Calculated properties

Hf₃ZrSe₈ (P3̄m1, no. 164) (under an applied pressure of 2 GPa) was studied in r²SCAN, where its calculated direct gap Eg,dir equals 1.201 eV.

Within HSE, Ca₂Ga₂Al₂Se₃S₅ (P1, no. 1) is found to have a calculated VBM–CBM gap of 2.33 eV.